First-principles data

Task: estimate the DFT (r2SCAN) result for sulfur at the oxygen position adjacent to sulfur at the oxygen position in monoclinic hafnium(IV) oxide (most stable configuration of each charge state) (remark: not checked against measurements).
Answer: relaxation volume in charge state 0 6.9 Å3, dE_f/dε for biaxial strain in the (001) plane, tension positive, q = 0 -501 meV/% and ∂E_form/∂ε for [100] uniaxial loading with free lateral relaxation, tensile strain positive, charge 0 -30 meV/%

Q: What does DFT (r2SCAN) give for magnesium at the Σ27 (115)[1-10] symmetric tilt boundary in face-centered cubic copper (one solute per 1.00 nm² of boundary area) (remark: only its sign was checked against measurements)?
A: The change in ideal work of separation per segregant atom, Rice-Wang thermodynamic model, segregant at its most favourable site on either fracture surface (negative if embrittling) is -0.32 eV and the W_sep(segregated) − W_sep(clean), solute at the lowest-energy site on either fracture surface is -0.05 J m⁻².

Task: estimate the r2SCAN + T-matrix and Boltzmann transport result for Ta on Al's site in alpha-Al2O3 (space group R-3c) (neutral, 2 unpaired electrons, 1e20 defects/cm³) (remark: this method missed its lab check; leaves out scattering by the defect's spin or reorientation).
Answer: mean phonon-defect scattering rate at 2 THz (force-constant perturbation only) 2.9 ns⁻¹, mean phonon-defect scattering rate at 3 THz (force-constant perturbation only) 19 ns⁻¹, mean phonon-defect scattering rate at 4 THz (force-constant perturbation only) 74 ns⁻¹, mean phonon-defect scattering rate at 6 THz (force-constant perturbation only) 180 ns⁻¹, mean phonon-defect scattering rate at 8 THz (force-constant perturbation only) 120 ns⁻¹ and mean phonon-defect scattering rate at 12 THz (force-constant perturbation only) 140 ns⁻¹

Task: estimate the optB86b-vdW result for an antiparallel bilayer of CdCl2 on SnSe2 midway between AbC AcB and AbC BaC stacking (sites lettered from the bottom, anions in capitals, strained to a common lattice) (remark: not checked against measurements; sensitive to the choice of valence shells).
Answer: energy difference relative to the AbC AcB stacking configuration 14.02 meV per unit cell and interlayer gap Δz between the interfacial atomic planes 3.193 Å